Calculated properties

Task: estimate the r2SCAN result for MoGa15Cu16Se24S8 (P1, triclinic).
Answer: density 5.33 g/cm³, energy above competing phases 40 meV/atom and cohesive energy 3.61 eV/atom

Task: estimate the r2SCAN result for CdPt9Hf2 (P4/mmm, tetragonal).
Answer: volume 16 Å³/atom

Q: What does HSE06 give for Ga6Ra5O14 (Cmc21, orthorhombic)?
A: The energy of formation is -2.3 eV/atom.

Task: estimate the r²SCAN+rVV10 result for CdHgTeS (R3m, rhombohedral).
Answer: shear modulus 13 GPa and Young's modulus 37 GPa

Q: What does r2SCAN give for Mg2Mn3O7 (P-1)?
A: The density is 4.27 g/cm³, the energy above competing phases is 46 meV/atom and the cohesive energy is 5.10 eV/atom.

Q: What does HSE06+D3 give for Sb2OSe2 (C2/m, monoclinic)?
A: The calculated least direct gap is 1.31 eV, the calculated band gap with spin-orbit coupling is 1.19 eV, the density is 6.26 g/cm³ and the energy above competing phases is 8 meV/atom.

Task: estimate the HSE06 with spin-orbit coupling where it matters, at 300 K result for BeP2 (C2/c).
Answer: density-of-states mass of the holes in HSE06 0.67 mₑ

Task: estimate the r²SCAN, against HSE06's band edges result for an Ag atom occupying a Mg lattice site in ZnMg2S3 (Cc, monoclinic).
Answer: defect's acceptor level, above the valence-band top 1.58 eV